Computed values

VN (vanadium mononitride) in P4/nmm, at 8 GPa / GGA-PBE / volume change: -2.539 %